Crystal & Symmetry & Functional & Remark & Result \\
\hline
DyCuPb & P6$_{3}$mc, no. 186 & DFT (r2SCAN) & metallic, and in good metals electrons carry most of the heat & electronic thermal conductivity by Wiedemann Franz at 300 K 28 W/(m K); bulk over shear modulus 1.52; longitudinal sound speed 3.70 km/s; transverse sound speed 2.19 km/s; mean sound speed 2.43 km/s; Debye temperature 257 K; minimum lattice thermal conductivity 0.57 W/(m K) \\
CoPtO2 & R-3m & r²SCAN+U & metallic, and in good metals electrons carry most of the heat & electronic thermal conductivity by Wiedemann Franz at 300 K (r2SCAN) 190 W/(m K); bulk over shear modulus 2.20; longitudinal sound speed 6.03 km/s; transverse sound speed 3.21 km/s; mean sound speed 3.59 km/s; Debye temperature 491 K; minimum lattice thermal conductivity 1.5 W/(m K) \\
YPt$_{8}$P$_{2}$ & C2/m, no. 12 & DFT (r2SCAN) & metallic, and in good metals electrons carry most of the heat & electronic thermal conductivity by Wiedemann Franz at 300 K 22 W/(m K); bulk over shear modulus 3.66; longitudinal sound speed 4.11 km/s; transverse sound speed 1.84 km/s; mean sound speed 2.07 km/s; Debye temperature 244 K; minimum lattice thermal conductivity 0.68 W/(m K) \\
MoRh$_{2}$ & Cmcm, no. 63 & DFT (r2SCAN) & metallic, and in good metals electrons carry most of the heat & electronic thermal conductivity by Wiedemann Franz at 300 K 32 W/(m K); bulk over shear modulus 2.00; longitudinal sound speed 6.43 km/s; transverse sound speed 3.52 km/s; mean sound speed 3.93 km/s; Debye temperature 483 K; minimum lattice thermal conductivity 1.3 W/(m K) \\